Simulation summary

We ran HSE06@PBE on a neutral Te vacancy (site 1 of 5) in Ga7Te10 [R32] (34-atom cell) and found that its calculated widest gap near the Fermi level is 0.935 eV and its calculated gap between filled and empty levels is 0.935 eV.
When the niobium platinum sulfide Nb3PtS8 [P-3m1] is calculated with r²SCAN+D3(BJ), the formation energy is -0.97 eV/atom.
We ran DFT (r2SCAN) on a (10-10) slab of zirconium iridium phosphide ZrIrP [P-62m] (film thickness 5.5 Å) and found that its density of states within about 0.2 eV of the Fermi level is 0.705 states/eV per atom.
We ran DFT-PBEsol on substitutional Al on the Ge site in Sr3Ga3Ge2TaO14 [P321] (1 out of 4) and found that its net spin moment of the cell is 1 μB and its largest spin moment on one atom is 0.317 μB.
When substitutional La on the Ca site in Ba-Ca-Pd compound Ba3CaPd [R-3m] (1 out of 7) is calculated with DFT-PBEsol (remark: doubtful: two programs disagree under PBEsol), the density of states within about 0.4 eV of the Fermi level is 1.107 states/eV per atom.
We ran TM on Ga2AlB2As5 [Cm] and found that its calculated band gap is 0.47 eV.
We ran DFT (r2SCAN) on Ga substituting for In in Y6FeIn2 [P-62m] (1 in 6) and found that its substitution energy is 0.06 eV.
We ran DFT (r2SCAN) on the Nb-Co-Pt-Al compound NbCoPtAl [F222] and found that its calculated band gap is 0.00 eV.